Simulation summary

ScPtGa (space group Pnma), (010) surface, 8.7 Å film / HSE06 / theoretical energy gap: 0.0 eV
Ca2AuGa (space group P4/mmm), (110) surface, 7.6 Å film / LDA / theoretical energy gap: 0.0 eV